SOGGA run on orthorhombic PdTi5 (Cmmm), Ta substitutional on Ti (site 2 of 3), 1-in-20 replacement finished: density of states within about 0.4 eV of the Fermi level = 1.471 states/eV per atom
LDA run on CoAl2 (P4/mmm), Zn substituting for Al, 1 in 16 finished: density of states within about 0.4 eV of the Fermi level = 0.447 states/eV per atom
r2SCAN run on marcasite-type N2Ru, Au substitutional on Ru, 1-in-8 replacement finished: density of states within about 0.4 eV of the Fermi level = 0.322 states/eV per atom
vdW-DF-cx run on tetragonal GaMgPd4Zn2 (P4/mmm) finished: density of states within about 0.4 eV of the Fermi level = 0.311 states/eV per atom
r2SCAN run on rhombohedral BaCu2Si (R-3m) finished: density of states within about 0.4 eV of the Fermi level = 0.405 states/eV per atom
rVV10 run on monoclinic ordered SnS0.75SeTe0.25 (Pm) finished: density of states within about 0.4 eV of the Fermi level = 0.182 states/eV per atom
rev-vdW-DF2 run on tetragonal ordered CuS0.5Te0.5 (P4mm) finished: density of states within about 0.4 eV of the Fermi level = 0.610 states/eV per atom
HSE06 run on orthorhombic InOSr3 (Pmma), neutral vacant In site, cell size N_atoms = 30 finished: density of states within about 0.4 eV of the Fermi level = 0.455 states/eV per atom